DFT results

| compound | space group | case | theory | theoretical band gap [eV] |
|---|---|---|---|---|
| orthorhombic Sc3InGa2N6 | #47 | fixed Sc3InAl2N6 cell | N12 | 0.5 |